DFT results

Task: estimate the r2SCAN result for YRu$_2$ in #194.
Answer: bulk modulus 177 GPa

Q: What does PBEsol give for AlB2-type USi$_2$?
A: The bulk modulus is 135 GPa.

Task: estimate the r2SCAN result for Rh5Pt in Cmmm.
Answer: bulk modulus 281 GPa

Q: What does r2SCAN give for Rb$_8$Ta$_6$O$_{19}$ in #148?
A: The bulk modulus is 18 GPa.

Task: estimate the r2SCAN result for Ge$_5$Se$_6$ in #12.
Answer: bulk modulus 38 GPa

Task: estimate the r2SCAN result for Hf7ZrO16 in P1.
Answer: bulk modulus 220 GPa

Q: What does r2SCAN+rVV10 give for LiTi$_5$Sb$_3$ in #193?
A: The bulk modulus is 104 GPa.

Q: What does r2SCAN give for Sc8FeCu2 in C2/m?
A: The bulk modulus is 71 GPa.

Q: What does r2SCAN+rVV10 give for YTi$_3$N$_4$ in #221?
A: The bulk modulus is 250 GPa.

Q: What does r2SCAN give for SrZrP$_2$ in #166?
A: The bulk modulus is 81 GPa.

Q: What does r2SCAN+rVV10 give for BaSb2B2O7 in R32?
A: The bulk modulus is 85 GPa.

Q: What does r2SCAN give for Tm$_3$RhGe$_2$ in #62?
A: The bulk modulus is 88 GPa.

Task: estimate the r2SCAN result for Ca$_4$Al$_2$N in #65.
Answer: bulk modulus 49 GPa

Q: What does r2SCAN give for Dy$_6$RuCd$_5$ in #65?
A: The bulk modulus is 68 GPa.

Q: What does r2SCAN give for TaMnPt$_2$ in #123?
A: The bulk modulus is 212 GPa.

Q: What does r2SCAN give for ordered Hf$_{0.5}$Zr$_{0.5}$C in #166?
A: The bulk modulus is 238 GPa.